{"formula": "tetragonal GeC₃", "sg": "P-4m2", "xc": "DFT (LDA)", "remark": "doubtful: the cell and its end members may not have kept one structure", "mixing enthalpy (reference states: C and Ge, both in space group Fd-3m) [meV atom⁻¹]": 807.2}